Relaxed structures from a DFT study of Al(N(CH3)2)2(MeCp) adsorbed on Al-terminated D023-ZrAl3(110)

They can include metastable forms and reference structures, such as a clean host or a free molecule. Learned potentials proposed many of the starting structures, and made any amorphous part.

A slab (Al111C10H19N2Zr30), relaxed in rev-vdW-DF2 with the first 80 atoms held:
172
Lattice="16.5987 0 0 -7.5872 14.7631 0 0 0 25" pbc="T T F"
Al 8.299 0 6
Al 15.389 0.738 6
Al 5.881 1.476 6
Al 12.971 2.215 6
Al 3.462 2.953 6
Al 10.552 3.691 6
Al 1.044 4.429 6
Al 8.134 5.167 6
Al -1.375 5.905 6
Al 5.715 6.643 6
Al -3.794 7.382 6
Al 3.296 8.12 6
Al 10.386 8.858 6
Al 0.878 9.596 6
Al 7.968 10.334 6
Al -1.541 11.072 6
Al 5.549 11.81 6
Al -3.959 12.549 6
Al 3.131 13.287 6
Al -6.378 14.025 6
Al 3.546 0.37 7.417
Zr 10.692 1.2 7.417
Zr 1.07 1.753 7.417
Al 8.216 2.583 7.417
Al -1.292 3.323 7.417
Zr 5.854 4.153 7.417
Zr 12.831 4.705 7.417
Al 3.379 5.535 7.417
Al 10.47 6.275 7.417
Zr 1.017 7.105 7.417
Zr 7.994 7.658 7.417
Al -1.458 8.488 7.417
Al 5.633 9.228 7.417
Zr -3.82 10.058 7.417
Zr 3.157 10.611 7.417
Al 10.303 11.441 7.417
Al 0.796 12.181 7.417
Zr 7.942 13.011 7.417
Zr -1.68 13.563 7.417
Al 5.466 14.393 7.417
Al 8.299 0 8.834
Al 15.389 0.738 8.834
Al 5.881 1.476 8.834
Al 12.971 2.215 8.834
Al 3.462 2.953 8.834
Al 10.552 3.691 8.834
Al 1.044 4.429 8.834
Al 8.134 5.167 8.834
Al -1.375 5.905 8.834
Al 5.715 6.643 8.834
Al -3.794 7.382 8.834
Al 3.296 8.12 8.834
Al 10.386 8.858 8.834
Al 0.878 9.596 8.834
Al 7.968 10.334 8.834
Al -1.541 11.072 8.834
Al 5.549 11.81 8.834
Al -3.959 12.549 8.834
Al 3.131 13.287 8.834
Al -6.378 14.025 8.834
Zr 3.488 0.276 10.25
Al 10.634 1.106 10.25
Al 1.127 1.846 10.25
Zr 8.273 2.676 10.25
Zr -1.349 3.229 10.25
Al 5.797 4.059 10.25
Al 12.889 4.799 10.25
Zr 3.436 5.629 10.25
Zr 10.413 6.182 10.25
Al 0.96 7.012 10.25
Al 8.051 7.752 10.25
Zr -1.401 8.582 10.25
Zr 5.576 9.134 10.25
Al -3.877 9.964 10.25
Al 3.214 10.704 10.25
Zr 10.36 11.534 10.25
Zr 0.738 12.087 10.25
Al 7.885 12.917 10.25
Al -1.623 13.657 10.25
Zr 5.523 14.487 10.25
Al 5.887 1.476 11.544
Al 5.546 11.816 11.544
Al 8.304 0.003 11.631
Al 3.455 2.953 11.573
Al 1.043 4.434 11.577
Al -1.378 5.902 11.577
Al 12.803 7.378 11.585
Al 10.392 8.86 11.578
Al 7.971 10.328 11.573
Al 3.131 13.292 11.63
Al 15.388 0.738 11.695
Al 12.982 2.195 11.738
Al 10.531 3.691 11.735
Al 8.134 5.167 11.693
Al 5.691 6.662 11.716
Al 3.307 8.111 11.717
Al 0.863 9.614 11.726
Al -1.518 11.068 11.726
Al -3.973 12.554 11.717
Al -6.351 14.013 11.717
Zr 1.078 1.767 13.037
Zr 5.819 4.157 13.029
Zr 12.822 4.689 13.047
Zr 8.003 7.672 13.038
Zr 3.181 10.62 13.047
Zr 7.961 12.981 13.031
Zr -1.684 13.589 13.048
Zr 10.685 1.189 13.08
Zr 1.004 7.104 13.052
Zr -3.816 10.046 13.053
Al 8.248 2.68 13.335
Al 5.538 14.467 13.339
Al 3.474 0.285 13.402
Al -1.375 3.204 13.43
Al 3.41 5.624 13.406
Al 10.404 6.15 13.432
Al -1.406 8.576 13.425
Al 5.59 9.126 13.402
Al 10.367 11.509 13.409
Al 0.816 12.215 13.428
Al 5.798 1.509 14.154
Al 3.434 2.971 14.22
Al 1.02 4.431 14.217
Al -1.397 5.893 14.213
Al 12.801 7.352 14.227
Al 10.399 8.837 14.221
Al 7.996 10.318 14.221
Al 5.614 11.754 14.154
Al 8.193 0.121 14.392
Al 3.28 13.249 14.39
Al 15.418 0.705 14.496
Al 8.09 5.176 14.489
Al 5.697 6.65 14.551
Al 3.301 8.124 14.555
Al 0.878 9.643 14.553
Al -1.499 11.094 14.554
Al -3.958 12.554 14.555
Al -6.365 14.013 14.552
Al 12.992 2.151 14.736
Al 10.497 3.684 14.724
Al 10.318 0.596 16.085
H 8.257 2.545 16.265
H 5.41 14.376 16.276
N 8.364 0.417 16.388
N 3.452 13.533 16.387
H -1.504 3.799 16.594
H 1.855 12.154 16.714
H 0.245 13.14 16.731
H 6.744 1.755 16.773
H 5.364 12.67 16.785
C 7.848 1.717 16.862
C 12.718 2.219 16.881
C 10.705 3.487 16.853
C 4.843 13.644 16.87
C 11.208 2.055 17.147
C 13.022 3.628 17.14
C 11.854 4.356 17.101
H 11.797 5.443 17.193
H 3.457 11.561 17.156
C 2.807 12.454 17.164
C 0.095 14.13 17.174
H -0.993 14.319 17.167
H 13.391 1.483 17.333
H 9.753 3.785 17.305
C 14.399 4.14 17.384
H -2.168 5.238 17.424
H 8.109 1.877 17.924
H 4.865 13.949 17.932
H 11.079 1.876 18.243
H 2.639 12.753 18.214
H 0.44 14.119 18.223
H -1.8 3.748 18.336

A slab (Al111C10H19N2Zr30), relaxed in rev-vdW-DF2 with the first 80 atoms held:
172
Lattice="16.5987 0 0 -7.5872 14.7631 0 0 0 25" pbc="T T F"
Al 8.299 0 6
Al 15.389 0.738 6
Al 5.881 1.476 6
Al 12.971 2.215 6
Al 3.462 2.953 6
Al 10.552 3.691 6
Al 1.044 4.429 6
Al 8.134 5.167 6
Al -1.375 5.905 6
Al 5.715 6.643 6
Al -3.794 7.382 6
Al 3.296 8.12 6
Al 10.386 8.858 6
Al 0.878 9.596 6
Al 7.968 10.334 6
Al -1.541 11.072 6
Al 5.549 11.81 6
Al -3.959 12.549 6
Al 3.131 13.287 6
Al -6.378 14.025 6
Al 3.546 0.37 7.417
Zr 10.692 1.2 7.417
Zr 1.07 1.753 7.417
Al 8.216 2.583 7.417
Al -1.292 3.323 7.417
Zr 5.854 4.153 7.417
Zr 12.831 4.705 7.417
Al 3.379 5.535 7.417
Al 10.47 6.275 7.417
Zr 1.017 7.105 7.417
Zr 7.994 7.658 7.417
Al -1.458 8.488 7.417
Al 5.633 9.228 7.417
Zr -3.82 10.058 7.417
Zr 3.157 10.611 7.417
Al 10.303 11.441 7.417
Al 0.796 12.181 7.417
Zr 7.942 13.011 7.417
Zr -1.68 13.563 7.417
Al 5.466 14.393 7.417
Al 8.299 0 8.834
Al 15.389 0.738 8.834
Al 5.881 1.476 8.834
Al 12.971 2.215 8.834
Al 3.462 2.953 8.834
Al 10.552 3.691 8.834
Al 1.044 4.429 8.834
Al 8.134 5.167 8.834
Al -1.375 5.905 8.834
Al 5.715 6.643 8.834
Al -3.794 7.382 8.834
Al 3.296 8.12 8.834
Al 10.386 8.858 8.834
Al 0.878 9.596 8.834
Al 7.968 10.334 8.834
Al -1.541 11.072 8.834
Al 5.549 11.81 8.834
Al -3.959 12.549 8.834
Al 3.131 13.287 8.834
Al -6.378 14.025 8.834
Zr 3.488 0.276 10.25
Al 10.634 1.106 10.25
Al 1.127 1.846 10.25
Zr 8.273 2.676 10.25
Zr -1.349 3.229 10.25
Al 5.797 4.059 10.25
Al 12.889 4.799 10.25
Zr 3.436 5.629 10.25
Zr 10.413 6.182 10.25
Al 0.96 7.012 10.25
Al 8.051 7.752 10.25
Zr -1.401 8.582 10.25
Zr 5.576 9.134 10.25
Al -3.877 9.964 10.25
Al 3.214 10.704 10.25
Zr 10.36 11.534 10.25
Zr 0.738 12.087 10.25
Al 7.885 12.917 10.25
Al -1.623 13.657 10.25
Zr 5.523 14.487 10.25
Al 12.796 7.38 11.541
Al 5.552 11.801 11.546
Al 8.296 0 11.581
Al 5.881 1.478 11.581
Al 3.463 2.954 11.572
Al 1.047 4.426 11.581
Al -1.368 5.904 11.576
Al 10.381 8.857 11.62
Al 7.969 10.329 11.627
Al 3.128 13.292 11.577
Al 15.376 0.746 11.717
Al 12.99 2.2 11.716
Al 10.542 3.698 11.713
Al 8.154 5.171 11.721
Al 5.711 6.665 11.72
Al 3.311 8.113 11.716
Al 0.858 9.605 11.716
Al -1.525 11.066 11.716
Al -3.982 12.553 11.723
Al -6.365 14.005 11.725
Zr 10.679 1.195 13.045
Zr 1.08 1.751 13.049
Zr 12.86 4.703 13.035
Zr 1.021 7.092 13.045
Zr -3.813 10.034 13.042
Zr 3.142 10.634 13.036
Zr 7.916 13 13.049
Zr 5.863 4.169 13.053
Zr 8.004 7.668 13.137
Zr -1.685 13.573 13.05
Al 10.456 6.2 13.345
Al 5.575 9.187 13.32
Al 3.488 0.273 13.414
Al 8.273 2.688 13.442
Al -1.328 3.233 13.405
Al 3.438 5.624 13.421
Al -1.377 8.578 13.401
Al 10.285 11.414 13.423
Al 0.733 12.108 13.407
Al 5.509 14.501 13.401
Al -3.697 7.357 14.148
Al 8.287 0.015 14.227
Al 5.875 1.485 14.225
Al 3.471 2.945 14.207
Al 1.061 4.424 14.227
Al -1.345 5.888 14.221
Al 5.485 11.878 14.159
Al 3.103 13.304 14.222
Al 10.511 8.771 14.376
Al 7.826 10.384 14.395
Al 10.569 3.703 14.532
Al 3.306 8.135 14.539
Al 15.385 0.735 14.557
Al 12.983 2.213 14.554
Al 5.704 6.682 14.596
Al 0.874 9.605 14.556
Al -1.54 11.067 14.556
Al -3.997 12.525 14.554
Al -6.381 13.98 14.557
Al 8.147 5.179 14.652
Al 8.371 8.212 16.055
H 10.629 6.359 16.237
H 5.664 9.17 16.268
N 10.338 8.47 16.369
N 7.616 10.039 16.39
H 4.388 4.317 16.488
H 5.684 10.913 16.643
H 12.075 7.283 16.708
H 10.759 10.539 16.699
C 10.975 7.22 16.825
C 6.207 9.952 16.82
H 9.168 11.464 16.769
H 7.224 3.71 16.945
C 7.173 4.78 17.149
H -4.545 9.432 17.149
C 10.957 9.562 17.152
C 8.225 11.118 17.203
H 7.546 11.99 17.21
C 5.954 5.526 17.345
C 4.579 4.943 17.376
C 8.258 5.613 17.395
H 3.807 5.725 17.411
H 9.291 5.284 17.456
C 6.315 6.824 17.674
C 7.769 6.963 17.672
H 10.769 7.042 17.897
H 6.147 9.742 17.904
H 5.608 7.601 17.952
H 10.609 9.563 18.2
H 8.392 10.799 18.246
H 4.457 4.296 18.261
H 8.254 7.556 18.462

A slab (Al111C10H19N2Zr30), relaxed in rev-vdW-DF2 with the first 80 atoms held:
172
Lattice="16.5987 0 0 -7.5872 14.7631 0 0 0 25" pbc="T T F"
Al 8.299 0 6
Al 15.389 0.738 6
Al 5.881 1.476 6
Al 12.971 2.215 6
Al 3.462 2.953 6
Al 10.552 3.691 6
Al 1.044 4.429 6
Al 8.134 5.167 6
Al -1.375 5.905 6
Al 5.715 6.643 6
Al -3.794 7.382 6
Al 3.296 8.12 6
Al 10.386 8.858 6
Al 0.878 9.596 6
Al 7.968 10.334 6
Al -1.541 11.072 6
Al 5.549 11.81 6
Al -3.959 12.549 6
Al 3.131 13.287 6
Al -6.378 14.025 6
Al 3.546 0.37 7.417
Zr 10.692 1.2 7.417
Zr 1.07 1.753 7.417
Al 8.216 2.583 7.417
Al -1.292 3.323 7.417
Zr 5.854 4.153 7.417
Zr 12.831 4.705 7.417
Al 3.379 5.535 7.417
Al 10.47 6.275 7.417
Zr 1.017 7.105 7.417
Zr 7.994 7.658 7.417
Al -1.458 8.488 7.417
Al 5.633 9.228 7.417
Zr -3.82 10.058 7.417
Zr 3.157 10.611 7.417
Al 10.303 11.441 7.417
Al 0.796 12.181 7.417
Zr 7.942 13.011 7.417
Zr -1.68 13.563 7.417
Al 5.466 14.393 7.417
Al 8.299 0 8.834
Al 15.389 0.738 8.834
Al 5.881 1.476 8.834
Al 12.971 2.215 8.834
Al 3.462 2.953 8.834
Al 10.552 3.691 8.834
Al 1.044 4.429 8.834
Al 8.134 5.167 8.834
Al -1.375 5.905 8.834
Al 5.715 6.643 8.834
Al -3.794 7.382 8.834
Al 3.296 8.12 8.834
Al 10.386 8.858 8.834
Al 0.878 9.596 8.834
Al 7.968 10.334 8.834
Al -1.541 11.072 8.834
Al 5.549 11.81 8.834
Al -3.959 12.549 8.834
Al 3.131 13.287 8.834
Al -6.378 14.025 8.834
Zr 3.488 0.276 10.25
Al 10.634 1.106 10.25
Al 1.127 1.846 10.25
Zr 8.273 2.676 10.25
Zr -1.349 3.229 10.25
Al 5.797 4.059 10.25
Al 12.889 4.799 10.25
Zr 3.436 5.629 10.25
Zr 10.413 6.182 10.25
Al 0.96 7.012 10.25
Al 8.051 7.752 10.25
Zr -1.401 8.582 10.25
Zr 5.576 9.134 10.25
Al -3.877 9.964 10.25
Al 3.214 10.704 10.25
Zr 10.36 11.534 10.25
Zr 0.738 12.087 10.25
Al 7.885 12.917 10.25
Al -1.623 13.657 10.25
Zr 5.523 14.487 10.25
Al -3.789 7.379 11.536
Al 8.299 0.003 11.585
Al 5.886 1.478 11.586
Al 3.469 2.954 11.578
Al 1.045 4.437 11.566
Al 10.388 8.849 11.577
Al 7.966 10.334 11.571
Al 5.543 11.808 11.58
Al 3.126 13.289 11.585
Al 15.405 0.729 11.668
Al 12.994 2.208 11.71
Al 10.538 3.7 11.723
Al 8.142 5.163 11.722
Al -1.378 5.906 11.652
Al 5.69 6.652 11.714
Al 3.3 8.113 11.718
Al 0.853 9.602 11.73
Al -1.525 11.059 11.729
Al -3.969 12.555 11.722
Al -6.347 14.004 11.717
Zr 1.108 1.762 13.027
Zr 7.971 7.684 13.02
Zr 7.942 12.978 13.033
Zr 10.711 1.203 13.059
Zr 5.851 4.16 13.061
Zr 12.832 4.704 13.061
Zr 0.997 7.088 13.061
Zr -3.837 10.035 13.053
Zr 3.149 10.627 13.052
Zr -1.664 13.579 13.054
Al 10.351 6.146 13.331
Al 3.519 0.297 13.407
Al 8.3 2.736 13.406
Al -1.318 3.253 13.35
Al 3.418 5.616 13.384
Al -1.449 8.503 13.42
Al 5.563 9.157 13.398
Al 10.351 11.509 13.422
Al 0.745 12.107 13.422
Al 5.537 14.477 13.437
Al 12.714 7.358 14.14
Al 8.321 0.028 14.231
Al 5.907 1.493 14.236
Al 3.483 2.959 14.226
Al 1.059 4.426 14.194
Al 10.357 8.834 14.225
Al 7.958 10.324 14.212
Al 5.544 11.809 14.227
Al 3.14 13.303 14.233
Al 15.466 0.695 14.412
Al -1.397 5.872 14.465
Al 5.66 6.669 14.534
Al 3.283 8.115 14.546
Al -6.347 14.015 14.544
Al 0.838 9.591 14.56
Al -1.539 11.048 14.558
Al -3.96 12.552 14.551
Al 13.039 2.196 14.652
Al 10.615 3.629 14.674
Al 8.052 5.295 14.742
Al 13.087 4.595 16.071
H -1.068 2.686 16.41
N -1.855 5.716 16.451
H -3.208 7.383 16.517
H 8.109 7.975 16.455
N 13.408 2.64 16.581
C 10.182 4.216 16.584
C 8.972 5.184 16.6
H -0.208 4.409 16.834
H -1.523 7.775 16.939
C -2.308 7.004 17.031
H 14.87 1.187 17.115
H 11.417 2.067 17.098
C 14.75 2.289 17.072
C 9.523 6.473 17.083
H 9.95 3.314 17.169
H 8.134 4.832 17.238
C 11.404 5.007 17.164
C -0.705 5.281 17.275
H 0.042 6.093 17.331
C 10.858 6.383 17.326
C 8.663 7.659 17.358
H 12.673 0.891 17.534
C 12.439 1.969 17.478
H 11.437 7.219 17.728
H 9.248 8.518 17.72
H 14.916 2.676 18.094
H -2.567 6.881 18.098
H 7.901 7.412 18.118
H 11.692 4.615 18.169
H -1.021 5.03 18.303
H 12.483 2.385 18.5

A slab (Al111C10H19N2Zr30), relaxed in rev-vdW-DF2 with the first 80 atoms held:
172
Lattice="16.5987 0 0 -7.5872 14.7631 0 0 0 25" pbc="T T F"
Al 8.299 0 6
Al 15.389 0.738 6
Al 5.881 1.476 6
Al 12.971 2.215 6
Al 3.462 2.953 6
Al 10.552 3.691 6
Al 1.044 4.429 6
Al 8.134 5.167 6
Al -1.375 5.905 6
Al 5.715 6.643 6
Al -3.794 7.382 6
Al 3.296 8.12 6
Al 10.386 8.858 6
Al 0.878 9.596 6
Al 7.968 10.334 6
Al -1.541 11.072 6
Al 5.549 11.81 6
Al -3.959 12.549 6
Al 3.131 13.287 6
Al -6.378 14.025 6
Al 3.546 0.37 7.417
Zr 10.692 1.2 7.417
Zr 1.07 1.753 7.417
Al 8.216 2.583 7.417
Al -1.292 3.323 7.417
Zr 5.854 4.153 7.417
Zr 12.831 4.705 7.417
Al 3.379 5.535 7.417
Al 10.47 6.275 7.417
Zr 1.017 7.105 7.417
Zr 7.994 7.658 7.417
Al -1.458 8.488 7.417
Al 5.633 9.228 7.417
Zr -3.82 10.058 7.417
Zr 3.157 10.611 7.417
Al 10.303 11.441 7.417
Al 0.796 12.181 7.417
Zr 7.942 13.011 7.417
Zr -1.68 13.563 7.417
Al 5.466 14.393 7.417
Al 8.299 0 8.834
Al 15.389 0.738 8.834
Al 5.881 1.476 8.834
Al 12.971 2.215 8.834
Al 3.462 2.953 8.834
Al 10.552 3.691 8.834
Al 1.044 4.429 8.834
Al 8.134 5.167 8.834
Al -1.375 5.905 8.834
Al 5.715 6.643 8.834
Al -3.794 7.382 8.834
Al 3.296 8.12 8.834
Al 10.386 8.858 8.834
Al 0.878 9.596 8.834
Al 7.968 10.334 8.834
Al -1.541 11.072 8.834
Al 5.549 11.81 8.834
Al -3.959 12.549 8.834
Al 3.131 13.287 8.834
Al -6.378 14.025 8.834
Zr 3.488 0.276 10.25
Al 10.634 1.106 10.25
Al 1.127 1.846 10.25
Zr 8.273 2.676 10.25
Zr -1.349 3.229 10.25
Al 5.797 4.059 10.25
Al 12.889 4.799 10.25
Zr 3.436 5.629 10.25
Zr 10.413 6.182 10.25
Al 0.96 7.012 10.25
Al 8.051 7.752 10.25
Zr -1.401 8.582 10.25
Zr 5.576 9.134 10.25
Al -3.877 9.964 10.25
Al 3.214 10.704 10.25
Zr 10.36 11.534 10.25
Zr 0.738 12.087 10.25
Al 7.885 12.917 10.25
Al -1.623 13.657 10.25
Zr 5.523 14.487 10.25
Al 8.302 0.001 11.588
Al 5.88 1.47 11.581
Al 3.462 2.952 11.576
Al 1.037 4.434 11.583
Al -1.38 5.907 11.599
Al -3.789 7.378 11.62
Al 10.396 8.858 11.581
Al 7.967 10.334 11.576
Al 5.544 11.808 11.581
Al 3.131 13.291 11.588
Al 15.399 0.73 11.677
Al 12.991 2.216 11.718
Al 10.546 3.709 11.714
Al 8.12 5.173 11.671
Al 5.683 6.661 11.716
Al 3.307 8.114 11.717
Al 0.861 9.606 11.715
Al -1.523 11.059 11.723
Al -3.969 12.553 11.718
Al -6.348 14.003 11.715
Zr 1.103 1.758 13.03
Zr 5.819 4.137 13.031
Zr 1.007 7.093 13.048
Zr 7.988 7.691 13.03
Zr 7.943 12.975 13.034
Zr 10.703 1.217 13.076
Zr 12.831 4.702 13.149
Zr -3.827 10.041 13.052
Zr 3.159 10.627 13.051
Zr -1.668 13.573 13.05
Al -1.329 3.211 13.345
Al 3.51 0.288 13.401
Al 8.245 2.666 13.393
Al 3.416 5.614 13.404
Al 10.401 6.199 13.355
Al -1.434 8.531 13.392
Al 5.58 9.16 13.397
Al 10.355 11.511 13.401
Al 0.753 12.119 13.389
Al 5.53 14.469 13.418
Al 8.31 0.014 14.239
Al 5.88 1.475 14.231
Al 3.459 2.95 14.23
Al 1.046 4.421 14.229
Al 10.387 8.859 14.222
Al 7.967 10.332 14.23
Al 5.549 11.813 14.23
Al 3.139 13.303 14.238
Al -1.358 5.86 14.275
Al 15.46 0.685 14.432
Al 8.048 5.206 14.415
Al 12.797 7.368 14.364
Al 5.689 6.663 14.543
Al 3.302 8.118 14.546
Al 0.854 9.62 14.528
Al -1.523 11.057 14.544
Al -6.349 14.009 14.544
Al 13.031 2.16 14.629
Al 10.452 3.704 14.607
Al -3.962 12.545 14.551
Al 12.571 4.37 16.166
H 10.374 6.242 16.308
H -1.322 3.44 16.388
H 0.404 7.573 16.412
N 13.337 2.563 16.591
N 10.607 4.138 16.564
H -2.543 8.896 16.621
H 15.28 1.712 16.834
H 8.93 5.406 16.926
C -2.608 7.855 16.944
H 10.154 2.104 17.007
C 14.754 2.677 16.985
C 10.037 5.435 16.974
H 11.781 1.178 17.053
C 12.818 7.143 17.139
H 11.815 7.562 17.091
C -1.484 7.037 17.326
C 9.984 3.104 17.418
H 8.891 3.262 17.443
C -0.06 7.479 17.41
H 13.411 0.643 17.481
C 12.74 1.52 17.456
C 13.16 5.79 17.599
C -1.986 5.82 17.743
H 0.017 8.466 17.895
H 10.313 5.682 18.015
H 0.544 6.762 17.985
H 14.839 2.931 18.056
H -1.381 5.024 18.169
H 12.572 5.364 18.429
H 12.601 1.875 18.492
H 10.36 3.146 18.456
